Formula & Symmetry & Functional & Remark & ΔH$_{f}$ [eV per atom] \\
\hline
MgScCuZn & F-43m & r2SCAN meta-GGA & - & -0.27 \\
GaAl$_{2}$Sb$_{3}$ & Immm & DFT-LDA & - & 0.02 \\
Hf2GaN & R-3m & HSE06 hybrid DFT & - & -1.12 \\
TlSbTe$_{2}$ (thallium antimony telluride) & R3m & HSE06 hybrid DFT & - & -0.23 \\
PtTeF$_{2}$ & P2$_{1}$/m & r2SCAN+rVV10+SOC & - & -1.22 \\
KLaF$_{4}$ (potassium lanthanum fluoride) & P4/mmm & HSE06 hybrid DFT & doubtful: it includes the strain energy of another functional's geometry & -3.90 \\
LiBaOH & P4/nmm & RPA@r2SCAN & - & -1.68 \\
InAl$_{3}$N$_{3}$As & P3m1 & r2SCAN meta-GGA & - & -0.68 \\
ordered Cs$_{0.5}$Rb$_{0.5}$NaZr$_{0.5}$Ti$_{0.5}$O$_{3}$ & Amm2 & HSE06 hybrid DFT & - & -2.53 \\
YScSe2 & R3m & r2SCAN meta-GGA & - & -1.93 \\
Cs$_{2}$PbCl$_{2}$Br$_{2}$ & I4/mmm & SevenNet-0 (machine-learned potential) & - & -1.66 \\
Cd$_{2}$PbZnSe$_{4}$ & I-42m & r2SCAN meta-GGA & - & -0.67 \\